First-principles data

r2SCAN gives the (0001) face of calcium hafnium zirconium nitride CaHf₂ZrN₄ in No. 194 a specific surface energy of 1.86 J/m².